Simulation summary

| formula | symmetry | functional | result |
|---|---|---|---|
| rhombohedral Ba2CaGa2 | R-3m, rhombohedral | r2SCAN | 5p orbital population per Ba atom (occupied states) 6.0; Ba 5p-band center vs. EF (occupied states) -13.70 eV; 4s orbital population per Ga atom (occupied states) 1.5; Ga 4s-band center vs. EF (occupied states) -5.37 eV; 4p orbital population per Ga atom (occupied states) 3.0; Ga 4p-band center vs. EF (occupied states) -1.00 eV |
| rhombohedral NiTcF6 | R-3, rhombohedral | r2SCAN+U | 3d orbital population per Ni atom (occupied states) 8.1; centre of gravity of the occupied Ni 3d states with respect to the top of the valence band -2.75 eV; 4d orbital population per Tc atom (occupied states) 4.5; centre of gravity of the occupied Tc 4d states with respect to the top of the valence band -3.24 eV; 2p orbital population per F atom (occupied states) 5.6; centre of gravity of the occupied F 2p states with respect to the top of the valence band -4.31 eV |
| ScCuGa | P-6m2 | r2SCAN | 4p orbital population per Ga atom (occupied states) 2.8; Ga 4p-band center vs. EF (occupied states) -2.56 eV |
| monoclinic Sr3SeO6 | Cc, monoclinic | r2SCAN | 4p orbital population per Se atom (occupied states) 1.4; centre of gravity of the occupied Se 4p states with respect to the top of the valence band -5.82 eV; 2p orbital population per O atom (occupied states) 5.1; centre of gravity of the occupied O 2p states with respect to the top of the valence band -2.09 eV |
| monoclinic CuAg2In4 | C2/m, monoclinic | r2SCAN | 3d orbital population per Cu atom (occupied states) 9.7; Cu 3d-band center vs. EF (occupied states) -3.41 eV; 4d orbital population per Ag atom (occupied states) 9.8; Ag 4d-band center vs. EF (occupied states) -5.41 eV; 5s orbital population per In atom (occupied states) 1.3; In 5s-band center vs. EF (occupied states) -5.29 eV |
| monoclinic Ti3O3N2 | Cm, monoclinic | r2SCAN | 3d orbital population per Ti atom (occupied states) 2.0; centre of gravity of the occupied Ti 3d states with respect to the top of the valence band -3.34 eV; 2p orbital population per O atom (occupied states) 4.9; centre of gravity of the occupied O 2p states with respect to the top of the valence band -3.61 eV; 2p orbital population per N atom (occupied states) 4.1; centre of gravity of the occupied N 2p states with respect to the top of the valence band -1.99 eV |
| monoclinic Ca3Al2Ge4 | C2/m, monoclinic | r2SCAN | 3p orbital population per Al atom (occupied states) 2.1; Al 3p-band center vs. EF (occupied states) -4.81 eV; 4s orbital population per Ge atom (occupied states) 1.5; Ge 4s-band center vs. EF (occupied states) -8.80 eV; 4p orbital population per Ge atom (occupied states) 3.5; Ge 4p-band center vs. EF (occupied states) -2.90 eV |
| tetragonal Ir3PtGa4 | P4/mmm, tetragonal | r2SCAN | 5d orbital population per Ir atom (occupied states) 8.1; Ir 5d-band center vs. EF (occupied states) -3.26 eV; 5d orbital population per Pt atom (occupied states) 9.0; Pt 5d-band center vs. EF (occupied states) -4.03 eV; 4s orbital population per Ga atom (occupied states) 1.0; Ga 4s-band center vs. EF (occupied states) -8.39 eV |
| Sc4RuTe | P21/m | r2SCAN | 3d orbital population per Sc atom (occupied states) 1.9; Sc 3d-band center vs. EF (occupied states) -1.67 eV; 4d orbital population per Ru atom (occupied states) 7.5; Ru 4d-band center vs. EF (occupied states) -2.43 eV; 5s orbital population per Te atom (occupied states) 1.7; Te 5s-band center vs. EF (occupied states) -12.80 eV |
| orthorhombic Ba2Pd2Bi3 | Cmcm, orthorhombic | r2SCAN+rVV10 | 6p orbital population per Bi atom (occupied states) 3.8; Bi 6p-band center vs. EF (occupied states) -2.43 eV |
| orthorhombic BaCdS2 | Pnma, orthorhombic | r2SCAN+rVV10 | 5p orbital population per Ba atom (occupied states) 6.0; centre of gravity of the occupied Ba 5p states with respect to the top of the valence band -11.95 eV; 4d orbital population per Cd atom (occupied states) 10; centre of gravity of the occupied Cd 4d states with respect to the top of the valence band -7.77 eV; 3p orbital population per S atom (occupied states) 5.3; centre of gravity of the occupied S 3p states with respect to the top of the valence band -1.64 eV |
| orthorhombic Ba2HgS5 | Pnma, orthorhombic | r2SCAN+rVV10 | 5p orbital population per Ba atom (occupied states) 6.0; centre of gravity of the occupied Ba 5p states with respect to the top of the valence band -11.95 eV; 5d orbital population per Hg atom (occupied states) 9.9; centre of gravity of the occupied Hg 5d states with respect to the top of the valence band -6.44 eV; 3p orbital population per S atom (occupied states) 4.8; centre of gravity of the occupied S 3p states with respect to the top of the valence band -2.32 eV |
| triclinic TmWO4Br | P-1, triclinic | r2SCAN | 5d orbital population per Tm atom (occupied states) 1.2; centre of gravity of the occupied Tm 5d states with respect to the top of the valence band -3.99 eV; 5d orbital population per W atom (occupied states) 3.1; centre of gravity of the occupied W 5d states with respect to the top of the valence band -5.33 eV; 2p orbital population per O atom (occupied states) 4.8; centre of gravity of the occupied O 2p states with respect to the top of the valence band -3.82 eV |
| RbKSiOSeS | P-1 | r2SCAN+rVV10 | 4p orbital population per Rb atom (occupied states) 6.0; centre of gravity of the occupied Rb 4p states with respect to the top of the valence band -10.03 eV; 3p orbital population per K atom (occupied states) 6.0; centre of gravity of the occupied K 3p states with respect to the top of the valence band -13.05 eV; 3p orbital population per Si atom (occupied states) 1.5; centre of gravity of the occupied Si 3p states with respect to the top of the valence band -5.23 eV |
| monoclinic Sc2MnFeSi2C | Cm, monoclinic | r2SCAN | 3p orbital population per Si atom (occupied states) 3.2; Si 3p-band center vs. EF (occupied states) -3.49 eV; 2p orbital population per C atom (occupied states) 3.4; C 2p-band center vs. EF (occupied states) -3.77 eV |
| monoclinic FrKF4 | C2/c, monoclinic | r2SCAN | 3p orbital population per K atom (occupied states) 6.0; centre of gravity of the occupied K 3p states with respect to the top of the valence band -9.10 eV; 2p orbital population per F atom (occupied states) 5.4; centre of gravity of the occupied F 2p states with respect to the top of the valence band -0.90 eV |
| tetragonal La4Bi2Sb | I-42d, tetragonal | r2SCAN+rVV10 | 6p orbital population per Bi atom (occupied states) 3.6; Bi 6p-band center vs. EF (occupied states) -2.48 eV; 5s orbital population per Sb atom (occupied states) 1.5; Sb 5s-band center vs. EF (occupied states) -9.35 eV; 5p orbital population per Sb atom (occupied states) 3.6; Sb 5p-band center vs. EF (occupied states) -2.62 eV |
| trigonal CrRhAsO6 | P-31c, trigonal | r2SCAN+U | 3d orbital population per Cr atom (occupied states) 4.0; Cr 3d-band center vs. EF (occupied states) -2.85 eV; 4d orbital population per Rh atom (occupied states) 7.1; Rh 4d-band center vs. EF (occupied states) -2.92 eV; 4s orbital population per As atom (occupied states) 0.7; As 4s-band center vs. EF (occupied states) -10.42 eV |
| monoclinic CeSc2Br6 | C2/m, monoclinic | r2SCAN+rVV10 | 5d orbital population per Ce atom (occupied states) 2.0; centre of gravity of the occupied Ce 5d states with respect to the top of the valence band -3.25 eV; 4f orbital population per Ce atom (occupied states) 1.3; centre of gravity of the occupied Ce 4f states with respect to the top of the valence band -0.18 eV; 3d orbital population per Sc atom (occupied states) 1.7; centre of gravity of the occupied Sc 3d states with respect to the top of the valence band -2.97 eV |
| CsCaBiO3 | P21/m | r2SCAN+rVV10 | 5p orbital population per Cs atom (occupied states) 5.9; centre of gravity of the occupied Cs 5p states with respect to the top of the valence band -8.07 eV; 6s orbital population per Bi atom (occupied states) 1.5; centre of gravity of the occupied Bi 6s states with respect to the top of the valence band -8.57 eV; 6p orbital population per Bi atom (occupied states) 1.6; centre of gravity of the occupied Bi 6p states with respect to the top of the valence band -3.20 eV |
| monoclinic CsTl2PuBr6 | P2_1/c, monoclinic | r2SCAN+U | 5p orbital population per Cs atom (occupied states) 6.0; centre of gravity of the occupied Cs 5p states with respect to the top of the valence band -7.62 eV; 6s orbital population per Tl atom (occupied states) 1.9; centre of gravity of the occupied Tl 6s states with respect to the top of the valence band -3.94 eV; 6p orbital population per Tl atom (occupied states) 0.7; 6d orbital population per Pu atom (occupied states) 1.8 |
| orthorhombic Rb2AgTaTe4 | Fddd, orthorhombic | r2SCAN+rVV10 | 5s orbital population per Te atom (occupied states) 1.8; centre of gravity of the occupied Te 5s states with respect to the top of the valence band -10.44 eV; 5p orbital population per Te atom (occupied states) 4.6; centre of gravity of the occupied Te 5p states with respect to the top of the valence band -1.86 eV |
| tetragonal Ca2RhPt3As4 | P-4m2, tetragonal | r2SCAN | 4d orbital population per Rh atom (occupied states) 8.4; Rh 4d-band center vs. EF (occupied states) -2.51 eV; 5d orbital population per Pt atom (occupied states) 8.9; Pt 5d-band center vs. EF (occupied states) -3.97 eV; 4s orbital population per As atom (occupied states) 1.7; As 4s-band center vs. EF (occupied states) -11.82 eV |
| Na2NiCl2F2 | C2/m | r2SCAN+U | 3d orbital population per Ni atom (occupied states) 8.2; centre of gravity of the occupied Ni 3d states with respect to the top of the valence band -2.44 eV; 3p orbital population per Cl atom (occupied states) 5.7; centre of gravity of the occupied Cl 3p states with respect to the top of the valence band -1.62 eV; 2p orbital population per F atom (occupied states) 5.8; centre of gravity of the occupied F 2p states with respect to the top of the valence band -2.51 eV |
| CaMgRh2Ge2 | P4mm | r2SCAN | 4d orbital population per Rh atom (occupied states) 8.5; Rh 4d-band center vs. EF (occupied states) -3.15 eV; 4s orbital population per Ge atom (occupied states) 1.6; Ge 4s-band center vs. EF (occupied states) -9.23 eV; 4p orbital population per Ge atom (occupied states) 3.3; Ge 4p-band center vs. EF (occupied states) -3.45 eV |
| tetragonal Sc2AuGa | P4/mmm, tetragonal | r2SCAN | 3d orbital population per Sc atom (occupied states) 1.8; Sc 3d-band center vs. EF (occupied states) -2.31 eV; 5d orbital population per Au atom (occupied states) 9.6; Au 5d-band center vs. EF (occupied states) -5.29 eV; 4s orbital population per Ga atom (occupied states) 1.3; Ga 4s-band center vs. EF (occupied states) -6.63 eV |
| Zn2CoAsO6 | C2/c | r2SCAN+U | 4p orbital population per As atom (occupied states) 1.1; centre of gravity of the occupied As 4p states with respect to the top of the valence band -5.82 eV; 2p orbital population per O atom (occupied states) 5.1; centre of gravity of the occupied O 2p states with respect to the top of the valence band -3.24 eV |
| hexagonal Ti3NiIr2Al3 | P-62m, hexagonal | r2SCAN | 3p orbital population per Al atom (occupied states) 2.5; Al 3p-band center vs. EF (occupied states) -3.39 eV |
| monoclinic CH6N6O | P2_1/c, monoclinic | r2SCAN+rVV10 | 2p orbital population per N atom (occupied states) 3.5; centre of gravity of the occupied N 2p states with respect to the top of the valence band -5.24 eV |
| rhombohedral BiIrS2 | R-3m, rhombohedral | r2SCAN | 3p orbital population per S atom (occupied states) 4.4; S 3p-band center vs. EF (occupied states) -4.35 eV |
| Hf3TiBi4 | Pmmn | r2SCAN+rVV10 | 6p orbital population per Bi atom (occupied states) 3.4; Bi 6p-band center vs. EF (occupied states) -2.40 eV |
| monoclinic Cu2ZnB2O6 | P2_1/c, monoclinic | r2SCAN+U | 3d orbital population per Cu atom (occupied states) 9.2; centre of gravity of the occupied Cu 3d states with respect to the top of the valence band -3.33 eV; 3d orbital population per Zn atom (occupied states) 9.9; centre of gravity of the occupied Zn 3d states with respect to the top of the valence band -4.21 eV; 2p orbital population per B atom (occupied states) 1.1; centre of gravity of the occupied B 2p states with respect to the top of the valence band -5.49 eV |